Calculated properties

- brownmillerite-type Ca2MnGaO5 in Ima2: r²SCAN atomic volume 12 Å^3/atom
- Hf1 K1 O6 Ti2 in P21: r2SCAN+U atomic volume 11 Å^3/atom
- CdMn2O3 in Imm2, start: HSE06: DFT (HSE06) HSE06 band gap before the G0W0 quasiparticle correction 0.99 eV
- Al4 As1 P3 in Pm: HSEsol calculated Eg (direct) 2.39 eV, mass density 2.75 g/cm³, energy above the convex hull of competing phases 9 meV/atom
- B4 Lu1 Ru1 in P-62m: GGA-PBE mass density 8.66 g/cm³, energy above the convex hull of competing phases 239 meV/atom, energy of cohesion 6.38 eV atom⁻¹, D(EF) 0.40 per eV per atom
- Lu4Nb2O11 in P2: GGA-PBE calculated energy gap 2.8 eV
- F6 Rb1 Sb1 Tl2 in P1: HSE calculated energy gap 4.8 eV
- Ag1 Cr3 S8 V2 in Cm: r²SCAN (remark: the magnetic order is undecided) maximum on-site magnetic moment 2.72 μB, μ0M 0.32 T, absolute DOS spin polarization at EF 100 %, energetic preference for ferromagnetism over the lowest-lying alternative ordering -23.3 meV per magnetic atom
- O1 Zn1 in Pnma: GGA-PBE formation enthalpy -1.4 eV atom⁻¹; vs measured: O1 Zn1 (P63mc): formation enthalpy = -349 kJ/mol (298 K)
- Ba2 O4 Rh1 in I4/mmm: r²SCAN (remark: the magnetic order is undecided) net magnetic moment μ 0.2 Bohr magnetons per atom
- C1 F2 Mo2 in P-3m1: r2SCAN+rVV10 net magnetic moment μ 0.0 Bohr magnetons per atom
- F6 Hg1 V1 in P-1: r2SCAN+rVV10 formation enthalpy -2.6 eV atom⁻¹
- Gd1 Sn4 V6 in R-3m: r²SCAN maximum on-site magnetic moment 7.13 μB, μ0M 0.36 T, absolute DOS spin polarization at EF 3 %, energetic preference for ferromagnetism over the lowest-lying alternative ordering -33 meV per magnetic atom
- NaAg3O2 in Ibam: r²SCAN mass density 6.61 g/cm³, energy above the convex hull of competing phases -34 meV/atom, energy of cohesion 3.13 eV atom⁻¹
- CsK2Cd3As3 in P-62m: HSEsol formation enthalpy -0.4 eV atom⁻¹
- K2NiCl6 in P-3m1: HSE calculated Eg (direct) 1.75 eV
- Cu1 F6 Ni1 in R-3: GGA-PBE maximum on-site magnetic moment 0.79 μB, μ0M 0.12 T, absolute DOS spin polarization at EF 100 %, energetic preference for ferromagnetism over the lowest-lying alternative ordering 31 meV per magnetic atom
- scheelite-type NaIO4, compare: mixture: PBE against the same mixture PBE energy relative to the mixture of competing phases 129 meV/atom
- F5 Mn1 Rb1 in P4/m: r2SCAN+U mass density 3.42 g/cm³, energy above the convex hull of competing phases 53 meV/atom
- F2 I1 K1 in P4/mmm: r²SCAN net magnetic moment μ 0.0 Bohr magnetons per atom
- Mg5 O8 V3 in C2: r2SCAN+U mass density 4.35 g/cm³
- Cs1 F3 Tl1 in Fm-3m: r²SCAN formation enthalpy -2.4 eV atom⁻¹
- La2LuGe2 in P4/mbm: r²SCAN formation enthalpy -0.9 eV atom⁻¹
- Cs4 O12 Ra1 U3 in Fmm2: r²SCAN atomic volume 21 Å^3/atom
- B2 Cl9 Li3 in P-1: r²SCAN mass density 1.84 g/cm³, energy above the convex hull of competing phases 26 meV/atom, energy of cohesion 3.56 eV atom⁻¹
- As2 La1 Ni2 in I4/mmm: r²SCAN occupied Ni d-state mismatch relative to copper 0.99 eV
- BaCuInSeS2 in Cmcm: r2SCAN+rVV10 net magnetic moment μ 0.0 Bohr magnetons per atom
- Ag2ZnSiS4 in Pc: GGA-PBE net magnetic moment μ 0.0 Bohr magnetons per atom
- KCu2TaSe4 in Ama2: r²SCAN ε∞ (r2SCAN) 5.57
- F4 Re1 in Fdd2: r²SCAN net magnetic moment μ 0.0 Bohr magnetons per atom
- Ba2 La1 O6 Pa1 in P21/c: r²SCAN net magnetic moment μ 0.0 Bohr magnetons per atom
- Ce1 Pd6 Sb1 in P63/mmc: r²SCAN mass density 11.01 g/cm³, energy above the convex hull of competing phases 49 meV/atom, energy of cohesion 4.47 eV atom⁻¹, D(EF) 0.75 per eV per atom